Simulation summary

Q: What does DFT-r2SCAN give for B substituting for Zn in wurtzite zinc oxide [P63mc, no. 186] (defect charge of +1)?
A: The nearest-neighbor B–O distance is 1.53 angstrom, the B–O stretching force constant for the nearest O atom is 4.5 eV/Å², the d(B–O) for the 2nd–4th nearest O atoms is 1.53 angstrom and the B–O stretching force constant for the 2nd to 4th nearest O atoms is 4.2 eV/Å².